At the PBEsol ΔSCF on r2SCAN+rVV10 geometries level, a surface Al atom (bonded to 3 O, and to N of the adsorbate; 0.4 Å above the adsorbate-free surface's top heavy atom) beside intact adsorbed trisilylamine on bare α-Al2O3(0001) (coverage 0.73 per nm²) (remark: its lab check passed, but had no case like this; its calibration, in a metal, may not carry over; at best metastable, as a reacted form is lower) shows a binding energy Eb of the aluminum 2p3/2 level with respect to the vacuum level of the surface without adsorbates (calibrated to one measured line) of 78.54 eV.